First-principles data

Task: estimate the DD-PBE0 on HSE06 geometries result for a Sc-on-Hf substitution neighboring a N-on-O substitution in ferroelectric orthorhombic hafnium dioxide (charge +1, spin 1/2, on the O site with 3 Hf at a mean 2.10 Å, about C1 symmetry, nucleus: O with 4 Hf at 2.12 to 2.29 Å, 2.5 Å from the atom with the most spin) (remark: the electron may be partly the host's own).
Answer: Fermi contact hyperfine coupling a_iso of ¹⁷O -6.57 MHz, uniaxial hyperfine constant b of the oxygen-17 nucleus (A∥ = a + 2b) -3.00 MHz, CQ(¹⁷O) -1.49 MHz and net spin within the atom's Voronoi cell 0.016 electrons

Task: estimate the r2SCAN+rVV10 result for antipolar o-Hf0.5Zr0.5O2 (Pbca) with 3.12% of cation sites occupied by La and 3.12% by P (unstressed, disorder represented by a single Hf15Zr15LaPO64 quasirandom cell).
Answer: cell volume normalised by the number of cation sites 33.83 Å^3

Task: estimate the PBEsol result for anatase TiO2 with 1 Be for Ti and 2 Sb for Ti in 16 formula units (lowest arrangement found, stress-free, space group P1, the ideal anatase cell's axes a ≤ b) (remark: not checked against measurements).
Answer: unit-cell edge length a 3.797 Å, b-axis lattice constant 3.801 Å, lattice parameter c 9.597 Å, formula-unit volume 34.63 Å^3 and maximum angular distortion of the unit cell from 90° 0.3 degrees

Q: What does HSE06 on r2SCAN geometries give for the recoil ejection of SiF from the surface of Cl/Si(100)-(2×1) (1 Cl per dimer atom, then Cl → F at 0.8 nm⁻²) (T = 0 K, supercell area 1.18 nm², outward normal recoil of the whole SiF species, with its Si atom 1.95 Å deeper than the topmost atom and 3 Si–Si bonds to the surface) (remark: the same calculation in r2SCAN missed its lab check on differences between elements' cohesive energies)?
A: The rigid separation energy of neutral SiF from the surface (no atoms relaxed) is 6.30 eV.

Q: What does r2SCAN ΔSCF on r2SCAN+rVV10 geometries give for a C atom (bonded to H, 2 C and Hf, and to Ti of the surface) of intact adsorbed HfCp(NMe2)3 on pristine (001) facet of C54-type TiSi2 (surface concentration Γ = 0.64 nm⁻²) (remark: its lab check passed, but had no case like this; the thin slab distorts; the surface is metastable, as it has a lower form; partly dissociated, with a bond stretched by over 18%; at best metastable, as a reacted form is lower)?
A: The binding energy of the C 1s photoemission line (zero at the Fermi level, calibrated using one measured line) is 284.33 eV.

Q: What does r2SCAN give for Ti2AlN [P6_3/mmc] (MAX phase, shear system (0001)[1-100], all other stress components held at zero)?
A: The stiffness of the softest long-wavelength acoustic mode at a shear strain of 12.2% is 9.1 GPa.

Q: What does r2SCAN+rVV10 give for the band of the symmetric Si-F stretch of F bonded to Si (one mode per cell) at the reacting site before the step F* + SiF3* → SiF4 (earlier: SiF4 dissociates at its bond to F) on uncovered (111) face of iridium (cell area 1.0 nm²) (remark: such values missed their lab check in r2SCAN+rVV10)?
A: The harm. freq. is 807 cm-1.

Q: What does PBEsol ΔSCF on r2SCAN+rVV10 geometries give for a surface Ga atom (bonded to 3 As, and to S of the adsorbate; 0.2 Å below the adsorbate-free surface's top heavy atom) beside the adsorbed product of the step H2S → SH* + H* (H2S dissociates at a bond to H) on bare, unpassivated (110) GaAs (surface concentration Γ = 0.74 nm⁻²) (remark: its lab check passed, but had no case like this; its calibration, in a metal, may not carry over; the product may have lower forms)?
A: The Ga 2p3/2 binding energy (referenced to the vacuum level of the adsorbate-free surface, calibrated to one measured line) is 1121.61 eV.

Task: estimate the r2SCAN result for a H interstitial defect neighboring a Ga-on-Al substitution in θ-aluminium oxide (charge +1, C1 symmetry, local vibrational mode: the 3rd highest of 3, a bend or wag of H across its bonds to O and O).
Answer: harm. freq. 1424 cm-1, vibrational wavenumber in the harmonic approximation using a cell with 100 sites and a single k point 1426 cm-1 and harmonic frequency with the defect's H replaced by D 1038 cm-1

Task: estimate the HISS result for a Li interstitial defect neighboring a C-on-O substitution in alpha-quartz silicon dioxide [P3_221] (total magnetization (μB): 2 for q = +1, 1 for q = 0, metastable minimum for q = 0) (remark: the pair isn't bound at some charges; from an extrapolated curve; such barriers missed their lab check, and real ones can be far lower).
Answer: electron capture barrier Eb (classical, CCD, initial charge state q = +1) 2.07 eV

Q: What does r2SCAN + harmonic transition-state theory give for F diffusing interstitially in vanadium disilicide [P6_222] (along [001], the fastest diffusion direction) (remark: not checked against measurements; most of the impurity would be trapped at vacancies, so a measured diffusivity would be lower; reaching this path from the most stable site may cost more)?
A: The log10 of the diffusion coefficient in m²/s at 100 °C is -13.8, the log10 of the diffusion coefficient in m²/s at 400 °C is -10.4, the log10 of the diffusion coefficient in m²/s at 800 °C is -8.9, the Arrhenius activation energy Ea of diffusion at 400 °C is 0.55 eV and the log10 D0 (D0 in m²/s, T = 400 °C) is -6.3.

Q: What does DD-RSH-CAM give for an Au-on-Y substitution in rhombohedral yttrium oxide fluoride [R-3m] (remark: this charge state isn't settled)?
A: The nearest-neighbour distance dNN of Au (neighbour: O), charge -2 is 2.04 Å, the displacement of Au from the lattice site in charge state -2 is 0.86 Å, the nearest-neighbour distance dNN of Au (neighbour: O), charge -4 is 2.67 Å and the displacement of Au from the lattice site in charge state -4 is 1.06 Å.

Q: What does r2SCAN+rVV10 give for the band of the O-H stretch of weakly hydrogen-bonded OH bonded to Al (4 modes per cell) at the reacting site before the step O-H* + HfCl4 → O-HfCl3* + HCl on AlN(10-10) with 1 ML OH atop surface Al and 1 ML H atop surface N (one per site) (cell area 0.9 nm²) (remark: not checked against measurements)?
A: The absolute IR intensity A per cell (E-field perpendicular to the surface) is 56 km/mol.

Q: What does LAK on r2SCAN geometries give for a Ga atom (bonded to 4 O; 3.37 Å from the defect) at an O vacancy with one H 3.9 Å away (charge -1; as H on metal; the missing O was bonded to 1 In, 2 Ga and 1 Zn; the metals nearest to the vacant site are Zn at 1.5 Å, Ga at 1.8 Å, Ga at 2.1 Å, Zn at 2.6 Å and In at 3.6 Å) in amorphous In-Ga-Zn oxide (In:Ga:Zn = 2:3:1) (remark: such values missed their lab check; a learned potential made the glass; metals trap two of the electrons, and in HSE06 such forms are almost never as stable as charge +1)?
A: The C_Q(⁷¹Ga) is -14.4 MHz.

Q: What does rev-vdW-DF2 give for the reaction HCOOH* → CHOH* + O* on Rh(211) precovered with 2.8 CH2CHCH2 per nm² (1.07 nm² cell) (remark: not checked against measurements; the layer rearranges into a higher form than its reference, and a lower one may exist)?
A: The energy of reaction with all species adsorbed separately is 0.22 eV.

Q: What does RPBE give for Mn_6 cluster adsorbed on Ti(0001) (most stable structure located, not reacted with the substrate) (remark: the same calculation in r2SCAN+rVV10 missed its lab check; rests on an intact structure that is metastable against reacting with the surface; the slab's magnetism may be an artefact; a cluster changed between flat and heaped in this method; its magnetic state differs between methods)?
A: The ΔE of fission into supported clusters of size 4 and 2 is 0.31 eV and the ΔE of fission into supported clusters of size 3 and 3 is 0.14 eV.

Q: What does r2SCAN+rVV10 give for GaN(10-10) from a bare start, with 3.0 N per nm² substituted, each by 3 Br (0.99 nm² surface cell) (remark: a rebuilt layer, which a real surface needn't reach)?
A: The VBM of the upper half of the slab vs. vacuum is -6.29 eV and the LUMO energy of the top half of the slab with respect to the vacuum level is -3.87 eV.

Q: What does PBEsol on r2SCAN geometries give for an added Y atom in a-Ni50Zr50 (relaxation started from the biggest holes in the network, averaged over sites) (remark: not checked against measurements; a learned potential made the glass)?
A: The incorporation energy with respect to bulk Y is 0.70 eV and the E_sol at the saddle point of the easiest hop, referenced to bulk Y is 2.08 eV.

Task: estimate the rev-vdW-DF2 result for the reaction Hf(MeCp)2N* + H* → Hf(MeCp)N* + MeCpH* on Hf/N-terminated HfN(100) (MeCpH: 1-methylcyclopentadiene) (remark: this method missed its lab check; an adsorbate's ring lies on the surface, and has nearly left its metal; the saddle is only one stage's, and another may be higher; the barrier may be far too high, as the path may not begin at the reactant's lowest pose; DFT didn't follow the whole path).
Answer: energy barrier measured from the isolated adsorbed reactants 1.78 eV

Task: estimate the r2SCAN+rVV10 result for a 3-atom Mn cluster on TiN(111), with a full layer of F in the places of the next N (lowest heaped or upright form) (remark: an idealized termination).
Answer: min. d(Mn–Mn), intracluster 2.54 Å, shortest distance to a surface F atom 2.06 Å, overall charge state of the cluster from Bader charge analysis 0.95 e, Σm_Hirshfeld over the cluster atoms (spin only) 3.9 μ_B and adhesion energy of the cluster to the support, without cluster relaxation energy (positive = attractive) 1.24 eV

Task: estimate the rev-vdW-DF2 result for 5L MoS2 (AbA CaC AcA CbC BcB) (stacking listed bottom to top, anions in uppercase) (remark: not checked against measurements; this method probably binds layers somewhat too strongly).
Answer: interlayer binding energy per interface 22.71 meV/Å^2

Task: estimate the r2SCAN with semicore states result for an O atom (bonded to 3 Ga at 1.83 to 1.98 Å) in non-crystalline Ga2O3 (sample 7, generated by quenching, no defect introduced) (remark: such values missed their lab check; a learned potential made the glass).
Answer: nuclear quadrupole coupling constant C_Q of ¹⁷O 4.84 MHz

Task: estimate the PBEsol result for a single Re adatom on Ag(111) (remark: the same calculation in r2SCAN+rVV10 missed its lab check on barriers).
Answer: Ed (hopping, easiest direction) 0.048 eV

Task: estimate the r2SCAN+rVV10 result for a neutral Sb atom on N's site in clean InN(10-10) (1.61 nm² cell) (remark: includes a rearrangement of the surface).
Answer: Bader charge of Sb in the third atomic layer -0.78 e

Task: estimate the ωB97M-V//r2SCAN+rVV10 result for the ligand transfer O* + COCl2 → O-COCl* + Cl*, which hands Cl to a top Ti atom (originally bonded to 5 O) on clean rutile TiO2(110) surface (1.15 nm² surface cell) (remark: not checked against measurements; sensitive to the slab's thickness).
Answer: ΔE_ads before reaction (negative if bound) -0.92 eV and reaction energy referenced to the separated reactants -2.42 eV

Q: What does PBEsol ΔSCF on r2SCAN+rVV10 geometries give for a surface Y atom (bonded to 5 O, and to O of the adsorbate; 0.8 Å below the adsorbate-free surface's top heavy atom; one of 2 alike) beside reacted MeOH (split into CH3O (on Y) and H (on O)) on bare (111) surface of cubic bixbyite Y2O3 (surface concentration Γ = 0.52 nm⁻²) (remark: its lab check passed, but had no case like this; other products may be lower; less sure for a transition metal in a compound)?
A: The XPS chemical shift of Y 3d5/2 from the substrate component is 0.28 eV.

Q: What does r2SCAN molecular dynamics give for the recoil ejection of ZrF2 from the surface of fluorinated m-ZrO2 (001) with bridging F at 7.5 per nm² (outward normal recoil on the ZrF2 moiety as a whole, bridging ligands shared with neighbours included, surface coordination 4 Zr-O/2 F-Zr, Zr 1.14 Å down from the highest atom, 1.07 nm² surface cell, 0 K) (remark: not checked against measurements; may be off, as the trajectory didn't conserve energy well; it passes close to another atom; a weaker kick sends it skimming sideways, and might free it in the end; the threshold for a recoil of one of its atoms alone could be quite different)?
A: The recoil threshold Eth, Zr removed as ZrF2O is 13.4 eV.

Task: estimate the r2SCAN result for an O atom (bonded to 1 In and 3 Ga; 3.17 Å from the defect) at an O vacancy (charge +2; the missing O was bonded to 1 In, 1 Ga and 1 Zn; nearest metals Zn at 2.2 Å, In at 2.4 Å, Ga at 2.7 Å, Ga at 3.2 Å and Ga at 3.8 Å) in amorphous InGaZnO_x (In/Ga/Zn molar ratio 1/4/1) (remark: such values missed their lab check; a learned potential made the glass; the sign means little, as η is near 1).
Answer: nuclear quadrupole coupling constant C_Q of ¹⁷O 2.26 MHz and quadrupolar asymmetry 0.90

Task: estimate the r2SCAN result for Mg on the Al sublattice at the Σ5 (310)[001] symmetric tilt GB of θ-phase CuAl2 (replacing the least crowded aluminum atom, one solute atom for every 0.91 nm²) (remark: not checked against measurements).
Answer: E_seg vs. substitutional solute in bulk CuAl2 (E_seg < 0: segregation favored) -0.41 eV

Q: What does r2SCAN molecular dynamics give for the recoil ejection of ZnCl2 from the surface of reconstructed OH-terminated amorphous InGaZnO4 surface with 6.9 HCl/nm² added (recoil: 2.843 eV to whole ZnCl2, direction: outward normal, Zn-Cl bonds to surface: 2, depth of group's Zn below highest atom: 2.13 Å, cell: 1.16 nm², temperature: 0 K, one trajectory) (remark: may be off, as the trajectory didn't conserve energy well; a learned potential made the glass)?
A: The maximum retarding force on the recoiling ZnCl2 fragment is 1.60 eV/Å, the upward displacement of the ZnCl2 at maximum restoring force is 0.960 Å, the ejection angle from the surface normal as the ZnCl2 clears the surface is 14 degrees, the translational kinetic energy of ZnCl2 parallel to the surface at the moment of escape is 0.02 eV, the internal (rotational + vibrational) kinetic energy of the ejected ZnCl2 as it comes clear is 0.30 eV and the total kinetic energy of the slab atoms at the moment the ZnCl2 comes clear is 0.57 eV.

Q: What does r2SCAN+rVV10 with HSE06 band edges give for a Hf-on-Mg substitution in ordered Mg0.5Zn0.5Se [P-4m2] (ordered alloy)?
A: The ZPL for capture of a valence-band hole (initial charge state +1) is 1.99 eV, the Franck–Condon relaxation energy on hole trapping by the +1 charge state is 0.39 eV, the mean phonon energy of the q → q + 1 hole-capture transition with q = +1 is 26 meV, the lower-bound Huang-Rhys factor for capture of a hole by the defect with charge +1 is 15.1, the classical hole capture barrier (q = +1) is 1.63 eV and the FWHM at 300 K of the luminescence from hole capture by a centre of charge +1 is 0.35 eV.

Task: estimate the r2SCAN on r2SCAN+rVV10 geometries result for γ-InSe (R3m) doped with As on 6.25% of the Se sites (1.1×10²¹ cm⁻³) (3D bulk layered phase, charge-neutral ordered dopants, site bonded to 3 In, lower half of its layer along z, undoped r2SCAN+rVV10 cell, 3m dopant site, no spin-orbit) (remark: the same calculation in HSE06 missed its lab check; another form is close in energy, and other methods may prefer it; the mass is rough, as the band is strongly mixed).
Answer: hole optical effective mass 0.704 m0 and unscreened plasma frequency 1.44 eV